compound; system; functional; remark; oxygen-17 quadrupolar coupling C_Q [MHz]
a-In–Ga–Zn–O with cation ratio In:Ga:Zn = 2:3:1; O atom (bonded to 2 In and 1 Zn at 1.88 to 2.16 Å), defect-free, quenched sample 5; HSE06 on r2SCAN geometries; "such values missed their lab check; a learned potential made the glass"; 2.71